Calculated properties

formula & space group & system & theory & largest shift of a host atom [Å] \\
\hline
Ga2S2Te & I41md & neutral Ga interstitial, 30-atom cell & GGA-PBE & 0.643 \\
Na$_5$CoSO$_2$ & No. 123 & neutral boron interstitial defect, supercell size: 36 atoms & GGA-PBE & 1.537 \\
rock-salt zirconium(III) nitride & - & neutral N$_{i}$, 32-atom cell & r2SCAN meta-GGA & 0.329 \\
LaYHf2O7 & Imma & neutral O vacancy (site 3 of 4), 44-atom cell & GGA-PBEsol & 0.228 \\
ordered W$_{0.75}$Mo$_{0.25}$O$_3$ & P4 & neutral H$_{i}$, 32-atom cell & GGA-PBEsol & 0.164 \\
In3Al3P5As & P3m1 & neutral As interstitial, 36-atom cell & GGA-PBEsol & 1.264 \\
willemite-II Si3N4 & I-43d & neutral Li interstitial, 28-atom cell & GGA-PBEsol & 0.211 \\
V & Im-3m & neutral C interstitial, 32-atom cell & GGA-PBE & 0.425 \\